Computed values

formula; system; method; remark; result
amorphous Al2O3 with 7.2 OH per nm²; "surface Al atom (bonded to 4 O, and to O of the adsorbate; 1.7 Å below the adsorbate-free surface's top heavy atom) beside intact adsorbed Hf(OtBu)4, coverage 0.45 per nm²"; r²SCAN on r²SCAN+rVV10 geometries; "one small patch, and a learned potential made the glass; the surface is metastable, as it has a lower form; partly dissociated, with a bond stretched by over 18%; a bond of the surface opens"; "ground-state Bader charge of Al 2.52 e; q_Bader(Al) with the core hole (hole charge included) 2.96 e"
wurtzite AlN; (Hf_Al–Nᵢ) defect complex, charge -2, atom: Al with 5 N at 1.94 to 2.02 Å, 1.9 Å from the defect; DFT-r2SCAN; -; "ground-state Bader charge of Al 2.42 e; change in Al Bader charge relative to the perfect crystal 0.02 e"